DFT results

## Zr₂NbAl [P4/mmm, no. 123]
r2SCAN meta-GGA results
Re(ε) at 633 nm: 3.1
imaginary permittivity ε″ at 633 nm: 20

## NaLiCe2Br8 [P2/m]
r2SCAN+U shifted to the HSE06 gap results
static index of refraction (electronic only): 1.71
clamped-ion dielectric permittivity ε(∞): 2.93
index of refraction n for 589 nm light: 1.74
birefringence Δn at long wavelengths: 0.064
Δn(589 nm): 0.069
constringence: 43

## MgZr2TaN4 [P2/m]
r2SCAN meta-GGA results
CIELAB lightness: 87
CIE 1976 a* coordinate: -10
b*: 45
colour coordinate C* (CIELAB): 46

## Rh4Ge3As [Pm]
r2SCAN meta-GGA results
Rh 4d partial density of states at the Fermi level per eV per Rh atom: 0.31
Ge 4s partial density of states at the Fermi level per eV per Ge atom: 0.027
Ge 4p partial density of states at the Fermi level per eV per Ge atom: 0.19
As 4s partial density of states at the Fermi level per eV per As atom: 0.024
As 4p partial density of states at the Fermi level per eV per As atom: 0.18

## YRhIn [P-62m]
r2SCAN meta-GGA results
reflectivity for light of wavelength 450 nm: 53 %
reflectivity for light of wavelength 550 nm: 47 %
reflectivity for light of wavelength 633 nm: 45 %
reflectivity for light of wavelength 650 nm: 46 %

## MgPo(BO₃)₂ [R3̄, no. 148]
r2SCAN meta-GGA results
average QTAIM atomic volume of Mg: 4.7 Å3
average QTAIM atomic volume of B: 1.5 Å3
average QTAIM atomic volume of Po: 15.2 Å3
average QTAIM atomic volume of O: 13.8 Å3

## Pt₃AuZn₄ [P4/mmm, no. 123]
r2SCAN meta-GGA results
11 component of the elastic stiffness tensor in Voigt notation: 270 GPa
12 component of the elastic stiffness tensor in Voigt notation: 118 GPa
13 component of the elastic stiffness tensor in Voigt notation: 151 GPa
33 component of the elastic stiffness tensor in Voigt notation: 202 GPa
44 component of the elastic stiffness tensor in Voigt notation: 60.4 GPa
66 component of the elastic stiffness tensor in Voigt notation: 54.5 GPa

## Ca₂Ir₃O₉ [Im3̄, no. 204]
r2SCAN meta-GGA results
magnetic moment: 0.00 μB/atom

## V₆CoIr [Pm3̄, no. 200]
r2SCAN meta-GGA results
Vzz(V): 2.27 ×10²¹ V/m²
quadrupole asymmetry parameter for vanadium: 0.93
magnitude of the V quadrupole coupling constant: 2.86 MHz
position of the highest-frequency peak in the vanadium NQR spectrum: 0.555 MHz
Vzz(Co): -0.09 ×10²¹ V/m²
quadrupole asymmetry parameter for cobalt: 0.80

## RbGdCl₄ [P2/c, no. 13]
r2SCAN+rVV10 results
average Rb Bader charge: 0.87 e
average Gd Bader charge: 2.10 e
average Cl Bader charge: -0.74 e

## In₅Ga₂ [P4/mbm, no. 127]
r2SCAN meta-GGA results
bare conduction-electron plasma energy Ep: 7.62 eV
minimum principal-axis bare plasma energy ħω_p,min: 7.48 eV
ħω of the lowest plasmon: 11.62 eV
−ε1/ε2 at 633 nm: 3.2
solar absorptance αs (opaque): 9 %
T_vis of a 10 nm film: 14 %

## TaPt₅Cu₂ [I4/mmm, no. 139]
r2SCAN meta-GGA results
wavelength of the reflectance dip: 520 nm
reflectivity at the dip: 57 %

## SrMgAu₂In [I4̄m2, no. 119]
r2SCAN meta-GGA results
imaginary dielectric function ε2 (interband only) at 0.5 eV: 80
imaginary dielectric function ε2 (interband only) at 0.75 eV: 37
imaginary dielectric function ε2 (interband only) at 1 eV: 33
imaginary dielectric function ε2 (interband only) at 1.25 eV: 22
imaginary dielectric function ε2 (interband only) at 1.5 eV: 20
imaginary dielectric function ε2 (interband only) at 2 eV: 8.0

## KCaSbI₆ [P312, no. 149]
r2SCAN+rVV10 results
energy above the convex hull: 33 meV per atom
crystal binding energy relative to isolated atoms: 2.76 eV/atom
mass per unit volume: 4.04 g cm⁻³
formation energy per atom including spin-orbit coupling: -1.113 eV/atom

## Ti₃Ta₂B₆ [Cmmm, no. 65]
r2SCAN meta-GGA results
imaginary dielectric function ε2 (interband only) at 0.5 eV: 38
imaginary dielectric function ε2 (interband only) at 0.75 eV: 30
imaginary dielectric function ε2 (interband only) at 1 eV: 24
imaginary dielectric function ε2 (interband only) at 1.25 eV: 22
imaginary dielectric function ε2 (interband only) at 1.5 eV: 21
imaginary dielectric function ε2 (interband only) at 2 eV: 21

## RbPbP [P3m1, no. 156]
r2SCAN+rVV10 results
calculated E_gap: 0.71 eV